First-principles data

Task: estimate the optB86b-vdW result for AbbA BcA stacking of SnSSe (Se-Sn-S, bottom to top) on GaSe (registry given bottom first, anions in caps, strained to a shared lattice constant a) (remark: not checked against measurements; sensitive to the choice of valence shells).
Answer: vertical separation between the closest atomic planes of neighboring layers 3.159 angstrom